Within r²SCAN+rVV10, the band of the O-H stretch of weakly hydrogen-bonded OH bonded to Si (the higher in wavenumber of 2 such; 2 modes per cell) at the reacting site before the step O-H* + InMe3 → O-InMe2* + CH4 on α-cristobalite SiO2(101) surface with 4.9 single silanol groups per nm² (cell area 1.6 nm²) (remark: such values missed their lab check in r2SCAN+rVV10) is found to have an intensity-weighted ⟨ν̃_harm⟩ of 3773 cm^-1 and a harmonic frequency of the deuterated isotopologue (D replacing H) of 2747 cm^-1.